AgCs5S3 (P-62m, no. 189) by PBE => CBM effective mass 0.36 m₀
ordered MgSi0.75Ge0.25N2 (P1, no. 1) by PBE => CBM effective mass 0.32 m₀
InSc2YN4 (I-4m2, no. 119) by LDA => CBM effective mass 0.27 m₀
In2Ga2BAlAs6 (Cm) by PBEsol (remark: doubtful: the gap is so narrow that the bands may be inverted) => CBM effective mass 0.04 m₀
Al6Sb2PAs3 (Cm) by PBEsol (remark: doubtful) => CBM effective mass 0.12 m₀
InS (P63/mmc), sheet, 2 layers by r2SCAN+rVV10 => CBM effective mass 0.23 m₀
Al10As2Sb3P5 (Pm) by PBE (remark: doubtful) => CBM effective mass 0.28 m₀
SrLi4B2O6 (P42/mnm, no. 136) by PBE => CBM effective mass 0.59 m₀
WMoO6 (Pmc21) by PBE => CBM effective mass 0.79 m₀
SbI3Cl3F5 (P1, no. 1) by PBE+D3(BJ) (remark: doubtful) => CBM effective mass 2.44 m₀
trigonal SbI3, two-dimensional structure, 2 layers by LDA => CBM effective mass 0.38 m₀
BN (Fmm2), sheet, 2 layers by rev-vdW-DF2 => CBM effective mass 0.45 m₀
ordered YSc0.5In1.5Al0.5Ga0.5N4 (Cm, no. 8) by PBE => CBM effective mass 0.15 m₀
GaAlScLaO6 (R3, no. 146) by r²SCAN (remark: doubtful) => CBM effective mass 3.49 m₀
ordered LiZnAs0.25P0.75 (P-43m, no. 215) by PBE => CBM effective mass 0.25 m₀
Ag3LiC2O6 (P1, no. 1) by PBE => CBM effective mass 0.92 m₀